Calculated properties

| compound | symmetry | case | functional | VBM depth below vacuum [eV] | experiment |
|---|---|---|---|---|---|
| La3WO6Cl3 | P63/m | (10-10) surface | r2SCAN | 6.83 | - |
| Sr$_2$Ca(SO$_4$)F$_4$ (021) surface | Pmma | - | r2SCAN | 6.41 | - |
| HfZr$_2$O$_6$ (103) surface | P4$_2$/nmc | - | r2SCAN | 6.97 | - |
| TiTaV$_2$O$_9$I (001) surface | P4/n | - | r2SCAN+rVV10 | 7.17 | - |
| CsKAl$_6$O$_4$N$_4$ (010) surface | C222 | - | r2SCAN+rVV10 | 1.30 | - |
| In$_4$AlAs$_5$ (120) surface | I$\bar{4}$ | - | r2SCAN | 5.21 | - |
| LiF (100) surface | - | - | r2SCAN+rVV10 | 8.09 | LiF (Fm-3m): ionisation energy 12 eV (approximate value, top of F 2p valence band) |
| Ra(NO3)2 | P-1 | (011) surface | r2SCAN+rVV10 | 7.19 | - |
| AlSiTe$_3$ (0001) surface | P$\bar{3}$1m | - | r2SCAN+D4 | 5.58 | - |
| BaCuInS3 | Pmn21 | (010) surface | r2SCAN+rVV10 | 4.55 | - |
| Zn<sub>4</sub>KP<sub>3</sub>(10-14) surface | R-3m, #166 | - | r2SCAN | 3.66 | - |
| CaLaGaHfO$_6$ (010) surface | Pc | - | r2SCAN | 6.29 | - |
| Mg$_3$Os$_2$O$_8$ (31$\bar{1}$) surface | C2/m | - | r2SCAN | 5.45 | - |
| Y5TaWO12 | P-1 | (02-1) surface | r2SCAN | 3.40 | - |
| CsSc$_3$O$_5$ (100) surface | C2/m | - | r2SCAN+rVV10 | 4.27 | - |
| CuSiO$_3$ (100) surface | P2/m | - | r2SCAN+U+rVV10 | 6.82 | - |